Calculated properties

According to SevenNet-l3i5 (machine-learned potential), the neutral nitrogen interstitial in BiZr (space group P2₁3, No. 198) (32-atom supercell, Zr-rich conditions) has an E_form of -1.68 eV.
At the hybrid DFT (HSE06) level, a neutral sulfur vacancy (site 2 of 2) in La₆P₂RhS₃ (space group C2/m, No. 12) (36 atoms per supercell, pure elements as reference) (remark: doubtful: it includes the strain energy of another functional's geometry) shows an E_form of 5.00 eV.
According to DFT-PBEsol, a neutral Nb vacancy (next to 4 Nb and 4 V) in Nb3V (space group Fm-3m) (32-atom cell, V-rich) has an E_form of 2.88 eV.
At the DFT-PBEsol level, a neutral fluorine vacancy (site 3 of 3) in F₅GaTi (space group C2/c, No. 15) (28 atoms per supercell, pure elements as reference) shows an E_form of 3.99 eV.
At the DFT (r2SCAN) level, a neutral Ca interstitial in Ca5Si2Bi (space group Fmmm) (32-atom cell, from the pure elements) shows an E_form of 2.85 eV.
According to DFT (r2SCAN), a neutral strontium vacancy (next to 4 Br and 2 Sb) in Br₅SbSr₄ (space group C2/m, No. 12) (30 atoms per supercell, pure elements as reference) has an E_form of 4.17 eV.
According to BEEF-vdW, a neutral Ga-on-P antisite in Ca4GaP (space group P4/mmm) (24-atom cell, from the pure elements) (remark: doubtful: it includes the strain energy of another functional's geometry) has an E_form of 2.55 eV.
According to rMS-RPBEl, a neutral Mo-on-Ta antisite (site 2 of 2) in Ta4Mo3 (space group R-3m) (28-atom cell, Mo-rich) (remark: doubtful: it includes the strain energy of another functional's geometry) has an E_form of -0.09 eV.
According to PET-OMat-S (machine-learned potential), neutral antisite platinum on the arsenic sublattice (5-fold site) in As₂AuBaPt (space group P4/nmm, No. 129) (30 atoms per supercell, pure elements as reference) has an E_form of 0.86 eV.
According to DFT (LDA), a neutral selenium vacancy (site 2 of 3) in SSe₃Zn₄ (space group Cm, No. 8) (32 atoms per supercell, pure elements as reference) (remark: doubtful: it includes the strain energy of another functional's geometry) has an E_form of 3.73 eV.
According to MACE-MPA-0 (machine-learned potential), a neutral Mg vacancy (site 2 of 2) in Mg2Hg5Te7 (space group Cm) (42-atom cell, from the pure elements) has an E_form of 2.59 eV.
According to DFT (r2SCAN), a neutral S vacancy (site 3 of 3) in Zn6S5Se (space group C222) (24-atom cell, from the pure elements) has an E_form of 4.03 eV.
According to DFT-PBEsol, neutral antisite selenium on the tellurium sublattice in Cu₂HgSe₂SnTe₂ (space group Fmm2, No. 42) (32 atoms per supercell, pure elements as reference) has an E_form of -0.29 eV.
According to rev-vdW-DF2, a neutral H interstitial in Ba3As2P (space group P-62m) (36-atom cell, from the pure elements) (remark: doubtful: it includes the strain energy of another functional's geometry) has an E_form of 0.43 eV.
At the BEEF-vdW level, a neutral tellurium vacancy (site 2 of 2) in Bi₃SeTe₂ (space group P3̄m1, No. 164) (36 atoms per supercell, pure elements as reference) (remark: doubtful: it includes the strain energy of another functional's geometry) shows an E_form of 1.40 eV.
According to DFT-PBEsol, a neutral H interstitial in Mg6Y2Zr (space group P6/mmm) (27-atom cell, from the pure elements) has an E_form of -0.70 eV.